According to r²SCAN+rVV10, berndtite (tin disulfide) (No. 164) has a bulk modulus of 36 GPa. In experiments on SnS2 (P-3m1), the bulk modulus is 27.9 GPa. According to r2SCAN, La3CuO5 (P1) has a calculated smallest valence-to-conduction band separation at the same k-point of 2.76 eV. At the r2SCAN level, La2HfO4 (P3m1) (remark: the magnetic order is undecided) shows a magnetic moment of 0.04 μB/atom. According to G₀W₀@HSE06 with spin-orbit coupling, Li2TlBi (No. 225) has an E_inv (G0W0, negative for inverted bands) of -0.40 eV, a class margin from G₀W₀ quasiparticle energies of 0.40 eV and a lasting inversion energy from one-shot GW of 0.00 eV. At the r2SCAN level, CoGaAl (No. 74) shows an average volume per atom of 14.3 Å^3/atom. At the r2SCAN level, ScFe4Si2 (No. 58) shows a volumetric mass density of 5.84 g/cm³, an E_hull (compound itself excluded from the hull) of 20 meV atom⁻¹, a crystal binding energy relative to isolated atoms of 4.96 eV/atom and a DOS at the Fermi level of 0.49 per eV per atom. At the r2SCAN level, Cu6Ni2Al3GeS12 (No. 82) shows a magnetic moment of 0.00 μB/atom. According to r2SCAN, Ba9TiTa8O27 (No. 123) has a magnetic moment of 0.01 μB/atom. At the r²SCAN+rVV10 level, GeTa2O7 (No. 131) shows a magnetic moment of 0.00 μB/atom. According to r²SCAN+rVV10, Ta3Te5 (No. 12) has an average volume per atom of 26.6 Å^3/atom. At the r²SCAN+rVV10 level, PtSbPS4 (P21/m) shows a magnetic moment of 0.00 μB/atom. At the r²SCAN+rVV10 level, Cu2SnPS4F (P212121) shows a calculated smallest valence-to-conduction band separation at the same k-point of 1.57 eV. According to r2SCAN, AuAl5Si4 (No. 6) has a formation energy of 0.04 eV/atom. At the r2SCAN level, hexagonal MnPtGa(0001) surface (No. 194) shows an E_surf of 1.25 J/m^2. At the HSE06+D3 level, CuPI5 (No. 143) shows a formation energy of -0.06 eV/atom. At the r2SCAN level, AgSbS2 (C2/c) shows a bulk modulus of 42 GPa.